When Ni4Pt3Co (C2/m) is calculated with HSEsol, the magnetic moment per atom is 0.82 Bohr magnetons per atom. We ran r²SCAN on ZrVSi2O7 (C2) (spins alternating (001) planes) and found that its magnetic moment per atom is 0.00 Bohr magnetons per atom. When WNi7 (Fm-3m) (+0.8% uniaxial strain along [111]) is calculated with HSE (remark: doubtful), the magnetic moment per atom is 0.15 Bohr magnetons per atom. We ran TPSSh on FeSCl7 (P1) and found that its magnetic moment per atom is 0.56 Bohr magnetons per atom. When WFeO4Cl (Pmmn) (↑↑↓↓ spin order) is calculated with HSE, the magnetic moment per atom is 0.00 Bohr magnetons per atom. When Co3Fe (P63/mmc) is calculated with AM05, the magnetic moment per atom is 1.80 Bohr magnetons per atom. We ran r²SCAN on Ni3PdMn2 (P2/m) and found that its magnetic moment per atom is 1.66 Bohr magnetons per atom. We ran mBEEF on Ce2AgAuSi2 (P3m1) (-1.5% uniaxial strain along [1-100]) (remark: doubtful: the cells may be in different spin or electronic states, so their differences needn't come from the stated change) and found that its magnetic moment per atom is 0.35 Bohr magnetons per atom.